Simulation summary

| Formula | Symmetry | System | Functional | Remark | Result |
|---|---|---|---|---|---|
| Li2HgGeS2Se2 | Fmm2 | -2% biaxial strain in the (001) plane | SCAN+rVV10 | doubtful | hole mass (harmonic mean over directions) 1.012 m_e |
| Ca2Pd2Sn3Pb | Cm | - | DFT-PBEsol | - | energy of formation -0.67 eV per atom |
| Ti3PO2 | P-3m1 | - | hybrid DFT (HSE06) | - | energy of formation -1.80 eV per atom |
| YTa3O9 | Pnma | on the lattice of LaTa3O9 | hybrid DFT (HSE06) | - | calculated smallest direct gap 4.242 eV |
| WPt5 | P4/mmm | at 15 GPa | DFT (r2SCAN) | - | calculated band gap 0.00 eV |
| CsSrSb | P6_3/mmc | - | hybrid DFT (HSE06) | - | calculated band gap 1.02 eV |
| Ba2CuOsO6 | I4/m | - | hybrid DFT (HSE06) | - | largest spin moment on one atom 1.378 μB |
| Ga2O6BrCl | R3m | - | DFT-PBEsol | - | bulk modulus 17 GPa |
| La2Cu2PbSn | P-6m2 | - | DFT (LDA) | - | density of states within about 0.2 eV of the Fermi level 0.306 states/eV per atom |
| CoRh | P4/nmm | - | hybrid DFT (HSE06) | - | net moment 1.57 μB per atom |
| Mg3Rh4Ga | P4/mmm | - | hybrid DFT (HSE06) | - | elastic constant C44 83.43 GPa; Poisson's ratio (Hill average) 0.270; longitudinal speed of sound in a polycrystal 5.559 km/s; transverse speed of sound in a polycrystal 3.121 km/s; elastic Debye temperature 425.8 K |
| Cr2Br7Cl | Cm | - | rVV10 | - | bulk modulus 17 GPa |